1. O-site vacancy at the (100)-plane 180° domain wall in Pca2₁ orthorhombic HfO$_{2}$, with the tetragonal pattern reversed and the polar layers in register, charge +2, defect at (0.25, 0.75, 0.25) of the non-polar parent's cell, 3-fold O site, one defect per 51 Å² of wall: PBEsol on r2SCAN+rVV10 geometries (remark: not checked against measurements; the wall slides freely from some places; the wall is held partway through a step, so it depends on the defects' spacing; uncorrected for its images' field, which can attract the wall) defect–wall interaction energy, with attraction counted as positive 1.099 eV
2. N in place of O at the 180° domain wall on (100) in polar orthorhombic (Pca21) HfO2, with the tetragonal pattern reversed and the polar layers in register, charge -1, defect at (0.25, 0.75, 0.25) of the non-polar parent's cell, 3-fold O site, one defect per 51 Å² of wall: r2SCAN on r2SCAN+rVV10 geometries (remark: not checked against measurements; uncorrected for its images' field, which can attract the wall) defect–wall interaction energy, with attraction counted as positive 0.052 eV, magnitude of the defect energy difference between the two domains 0.002 eV
3. vacancy of O at the 180° domain wall on (11-20) in R3c LiNbO3, the Y wall, charge +2, defect at (0.25, 0.625, 0.875) of the non-polar parent's rhombohedral cell, one defect per 82 Å² of wall: PBEsol on r2SCAN+rVV10 geometries (remark: not checked against measurements; uncorrected for its images' field, which can attract the wall) defect–wall interaction energy, with attraction counted as positive 0.062 eV, magnitude of the defect energy difference between the two domains 0.022 eV
4. polar orthorhombic Pca2₁ Hf$_{0.5}$Zr$_{0.5}$O$_{2}$ with a proton bound to O at the 180° domain wall on (100), with the tetragonal pattern kept and the polar layers in register, cations ordered in planes that alternate along c, charge +1, defect at (0.25, 0.75, 0.25) of the non-polar parent's cell, 3-fold O site, one defect per 51 Å² of wall: HSE06 on r2SCAN+rVV10 geometries (remark: not checked against measurements; the fixed cell favours places midway through a step; uncorrected for its images' field, which can attract the wall) defect–wall interaction energy, with attraction counted as positive 0.065 eV
5. O-site vacancy at the (100)-plane 180° domain wall in Pca2₁ orthorhombic Hf$_{0.5}$Zr$_{0.5}$O$_{2}$, with the tetragonal pattern kept and the polar layers in register, cations ordered in planes that alternate along c, charge 0, defect at (0.25, 0.75, 0.25) of the non-polar parent's cell, 3-fold O site, one defect per 51 Å² of wall: PBEsol on r2SCAN+rVV10 geometries (remark: not checked against measurements; the wall slides freely from some places; the fixed cell favours places midway through a step) defect–wall interaction energy, with attraction counted as positive 0.082 eV
6. Hf_Nb point defect in R3c LiNbO$_{3}$, located at the 180° domain wall with wall plane (11-20), the Y wall, charge -1, defect at (0, 0, 0) of the non-polar parent's rhombohedral cell, one defect per 82 Å² of wall: LDA on r2SCAN+rVV10 geometries (remark: not checked against measurements; uncorrected for its images' field, which can attract the wall) defect–wall interaction energy, with attraction counted as positive 0.060 eV, magnitude of the defect energy difference between the two domains 0.003 eV
7. substitutional niobium at the Hf site in the 180° polarization domain wall lying on (100) in Pca2_1 HfO$_{2}$, with the tetragonal pattern kept and the polar layers in register, charge +1, defect at (0, 0, 0) of the non-polar parent's cell, one defect per 51 Å² of wall: PBEsol on r2SCAN+rVV10 geometries (remark: not checked against measurements; the fixed cell favours places midway through a step; uncorrected for its images' field, which can attract the wall) defect–wall interaction energy, with attraction counted as positive 0.072 eV
8. yttrium substituting for aluminum at the 180-degree domain wall on (10-10) in wurtzite AlN, the zigzag inversion boundary IDB*, charge 0, one defect per 185 Å² of wall: PBEsol on r2SCAN+rVV10 geometries (remark: not checked against measurements) defect–wall interaction energy, with attraction counted as positive 0.100 eV, magnitude of the defect energy difference between the two domains 0.000 eV
9. Ca in place of Al at the 180° domain wall on (10-10) in wurtzite AlN, the zigzag inversion boundary IDB*, charge -1, one defect per 93 Å² of wall: r2SCAN on r2SCAN+rVV10 geometries (remark: not checked against measurements; uncorrected for its images' field, which can attract the wall) defect–wall interaction energy, with attraction counted as positive 0.127 eV, magnitude of the defect energy difference between the two domains 0.000 eV
10. substitutional Bi on the Ba site at the 180° domain wall lying in the (100) plane of tetragonal BaTiO$_{3}$, with a and b clamped to SrTiO3, charge +1, defect at (0, 0, 0) of the non-polar parent's cell, one defect per 65 Å² of wall: r2SCAN+rVV10 (remark: not checked against measurements; the defect partly reverses its neighbours; uncorrected for its images' field, which can attract the wall) defect–wall interaction energy, with attraction counted as positive 0.000 eV, magnitude of the defect energy difference between the two domains 0.000 eV
11. scandium substituting for aluminum at the 180-degree domain wall on (10-10) in wurtzite AlN, the zigzag inversion boundary IDB*, charge 0, one defect per 93 Å² of wall: r2SCAN+rVV10 (remark: not checked against measurements) defect–wall interaction energy, with attraction counted as positive 0.077 eV, magnitude of the defect energy difference between the two domains 0.000 eV
12. substitutional niobium at the Zr site in the 180° polarization domain wall lying on (010) in Pca2_1 ZrO$_{2}$, with the tetragonal pattern reversed and the polar layers in register, which is locally Pbca, charge +1, defect at (0, 0, 0) of the non-polar parent's cell, one defect per 54 Å² of wall: r2SCAN on r2SCAN+rVV10 geometries (remark: not checked against measurements; uncorrected for its images' field, which can attract the wall) defect–wall interaction energy, with attraction counted as positive -0.007 eV, magnitude of the defect energy difference between the two domains 0.001 eV